{"formula": "rhombohedral MgHf2Rh4Sn", "sg": "No. 166", "xc": "r2SCAN meta-GGA", "occupation n_5d per Hf atom": 2.9, "occupied Hf 5d band center relative to the Fermi level [eV]": -3.35, "occupation n_4d per Rh atom": 8.4, "occupied Rh 4d band center relative to the Fermi level [eV]": -3.14, "occupation n_5s per Sn atom": 1.3, "occupied Sn 5s band center relative to the Fermi level [eV]": -8.91}
{"formula": "monoclinic Ta2Mo2C3", "sg": "No. 12", "xc": "r2SCAN meta-GGA", "occupation n_5d per Ta atom": 3.7, "occupation n_4d per Mo atom": 5.1, "occupied Mo 4d band center relative to the Fermi level [eV]": -3.70, "occupation n_2p per C atom": 3.3, "occupied C 2p band center relative to the Fermi level [eV]": -5.43}
{"formula": "trigonal CaYIrO6", "sg": "No. 163", "xc": "r2SCAN meta-GGA", "occupation n_4d per Y atom": 1.1, "occupied Y 4d band center relative to the Fermi level [eV]": -3.35, "occupation n_5d per Ir atom": 5.8, "occupied Ir 5d band center relative to the Fermi level [eV]": -5.81, "occupation n_2p per O atom": 4.9, "occupied O 2p band center relative to the Fermi level [eV]": -2.77}
{"formula": "monoclinic C4H18Ca2Cl4O8", "sg": "No. 14", "xc": "r2SCAN+rVV10", "occupation n_3p per Cl atom": 5.7, "band center ε_3p − E_VBM of occupied Cl states [eV]": -1.21}
{"formula": "monoclinic PdAu3F9", "sg": "No. 9", "xc": "r2SCAN meta-GGA", "occupation n_4d per Pd atom": 7.7, "occupied Pd 4d band center relative to the Fermi level [eV]": -4.22, "occupation n_5d per Au atom": 9.2, "occupied Au 5d band center relative to the Fermi level [eV]": -2.83, "occupation n_2p per F atom": 5.5, "occupied F 2p band center relative to the Fermi level [eV]": -4.35}
{"formula": "Hf3Se2", "sg": "I4/mmm", "xc": "r2SCAN+rVV10", "occupation n_5d per Hf atom": 3.1, "occupied Hf 5d band center relative to the Fermi level [eV]": -2.29, "occupation n_4p per Se atom": 4.5, "occupied Se 4p band center relative to the Fermi level [eV]": -4.63}
{"formula": "orthorhombic Ba3CuGa4", "sg": "No. 59", "xc": "r2SCAN meta-GGA", "occupation n_5p per Ba atom": 5.9, "occupied Ba 5p band center relative to the Fermi level [eV]": -13.94, "occupation n_3d per Cu atom": 9.8, "occupied Cu 3d band center relative to the Fermi level [eV]": -2.92, "occupation n_4s per Ga atom": 1.4, "occupied Ga 4s band center relative to the Fermi level [eV]": -5.47}
{"formula": "tetragonal Ni15Cu4Ge", "sg": "No. 123", "xc": "r2SCAN meta-GGA", "occupation n_3d per Ni atom": 8.9, "occupied Ni 3d band center relative to the Fermi level [eV]": -1.98, "occupation n_3d per Cu atom": 9.7, "occupied Cu 3d band center relative to the Fermi level [eV]": -3.09, "occupation n_4s per Ge atom": 1.5, "occupied Ge 4s band center relative to the Fermi level [eV]": -9.99}
{"formula": "trigonal KHgPaCl6", "sg": "No. 163", "xc": "r2SCAN+rVV10", "occupation n_3p per K atom": 6.0, "band center ε_3p − E_VBM of occupied K states [eV]": -13.35, "occupation n_5d per Hg atom": 10, "band center ε_5d − E_VBM of occupied Hg states [eV]": -4.11, "occupation n_6d per Pa atom": 2.5, "occupation n_5f per Pa atom": 1.6}
{"formula": "orthorhombic NiPdGe2", "sg": "No. 31", "xc": "r2SCAN meta-GGA", "occupation n_3d per Ni atom": 8.9, "occupied Ni 3d band center relative to the Fermi level [eV]": -2.28, "occupation n_4d per Pd atom": 9.2, "occupied Pd 4d band center relative to the Fermi level [eV]": -4.37, "occupation n_4s per Ge atom": 1.5, "occupied Ge 4s band center relative to the Fermi level [eV]": -9.05}
{"formula": "monoclinic C13H16O3Si", "sg": "No. 9", "xc": "r2SCAN+rVV10", "occupation n_1s per H atom": 0.7, "band center ε_1s − E_VBM of occupied H states [eV]": -5.22, "occupation n_3p per Si atom": 1.7, "band center ε_3p − E_VBM of occupied Si states [eV]": -3.26, "occupation n_2p per C atom": 2.9, "band center ε_2p − E_VBM of occupied C states [eV]": -4.66}
{"formula": "LaAu2Sn2", "sg": "P21/m", "xc": "r2SCAN meta-GGA", "occupation n_5d per La atom": 2.1, "occupied La 5d band center relative to the Fermi level [eV]": -2.42, "occupation n_4f per La atom": 0.2, "occupied La 4f band center relative to the Fermi level [eV]": -1.58, "occupation n_5d per Au atom": 9.6, "occupied Au 5d band center relative to the Fermi level [eV]": -5.17}
{"formula": "cubic Ti3Al2O", "sg": "No. 213", "xc": "r2SCAN meta-GGA", "occupation n_3d per Ti atom": 2.9, "occupied Ti 3d band center relative to the Fermi level [eV]": -1.65, "occupation n_3p per Al atom": 2.5, "occupied Al 3p band center relative to the Fermi level [eV]": -3.15, "occupation n_2p per O atom": 4.9, "occupied O 2p band center relative to the Fermi level [eV]": -6.89}
{"formula": "monoclinic BaAu4In", "sg": "No. 12", "xc": "r2SCAN meta-GGA", "occupation n_5p per Ba atom": 6.0, "occupied Ba 5p band center relative to the Fermi level [eV]": -13.77, "occupation n_5d per Au atom": 9.7, "occupied Au 5d band center relative to the Fermi level [eV]": -4.42, "occupation n_5s per In atom": 1.5, "occupied In 5s band center relative to the Fermi level [eV]": -5.49}
{"formula": "tetragonal CsEu2Cl5", "sg": "No. 140", "xc": "r2SCAN+rVV10", "occupation n_3p per Cl atom": 5.5, "band center ε_3p − E_VBM of occupied Cl states [eV]": -5.10}
{"formula": "rhombohedral Ti6CBi", "sg": "No. 166", "xc": "r2SCAN meta-GGA", "occupation n_6p per Bi atom": 3.8, "occupied Bi 6p band center relative to the Fermi level [eV]": -4.01}
{"formula": "orthorhombic La2Mg4NiPt", "sg": "No. 38", "xc": "r2SCAN meta-GGA", "occupation n_5d per Pt atom": 9.2, "occupied Pt 5d band center relative to the Fermi level [eV]": -3.52}
{"formula": "monoclinic CaZnBi", "sg": "No. 12", "xc": "r2SCAN+rVV10", "occupation n_3d per Zn atom": 10, "occupied Zn 3d band center relative to the Fermi level [eV]": -7.94, "occupation n_6s per Bi atom": 1.9, "occupied Bi 6s band center relative to the Fermi level [eV]": -11.46, "occupation n_6p per Bi atom": 4.7, "occupied Bi 6p band center relative to the Fermi level [eV]": -2.70}
{"formula": "orthorhombic Sr2CaRh2", "sg": "No. 71", "xc": "r2SCAN meta-GGA", "occupation n_4d per Rh atom": 9.0, "occupied Rh 4d band center relative to the Fermi level [eV]": -1.49}
{"formula": "Tl2ErBiS4", "sg": "P2/m", "xc": "r2SCAN+rVV10", "occupation n_6s per Tl atom": 1.9, "band center ε_6s − E_VBM of occupied Tl states [eV]": -4.55, "occupation n_6p per Tl atom": 0.9, "occupation n_5d per Er atom": 1.8, "occupation n_6s per Bi atom": 2.0, "band center ε_6s − E_VBM of occupied Bi states [eV]": -10.14}
{"formula": "monoclinic CuMg(SeO4)2", "sg": "No. 14", "xc": "r2SCAN+U", "occupation n_3d per Cu atom": 9.2, "band center ε_3d − E_VBM of occupied Cu states [eV]": -3.01, "occupation n_4p per Se atom": 1.4, "band center ε_4p − E_VBM of occupied Se states [eV]": -5.56, "occupation n_2p per O atom": 5.0, "band center ε_2p − E_VBM of occupied O states [eV]": -2.47}
{"formula": "orthorhombic V6Mo5Mn", "sg": "No. 71", "xc": "r2SCAN meta-GGA", "occupation n_3d per V atom": 3.9, "occupied V 3d band center relative to the Fermi level [eV]": -1.72, "occupation n_4d per Mo atom": 5.4, "occupied Mo 4d band center relative to the Fermi level [eV]": -2.24, "occupation n_3d per Mn atom": 5.7, "occupied Mn 3d band center relative to the Fermi level [eV]": -2.38}
{"formula": "Ru4Ga3Ge", "sg": "Pmmm", "xc": "r2SCAN meta-GGA", "occupation n_4s per Ge atom": 1.2, "occupied Ge 4s band center relative to the Fermi level [eV]": -9.84, "occupation n_4p per Ge atom": 2.5, "occupied Ge 4p band center relative to the Fermi level [eV]": -4.52}
{"formula": "AlPO4·2H2O", "sg": "P21/c", "xc": "r2SCAN meta-GGA", "occupation n_3p per Al atom": 0.7, "band center ε_3p − E_VBM of occupied Al states [eV]": -5.24, "occupation n_1s per H atom": 0.4, "band center ε_1s − E_VBM of occupied H states [eV]": -6.98, "occupation n_3p per P atom": 1.1, "band center ε_3p − E_VBM of occupied P states [eV]": -5.07}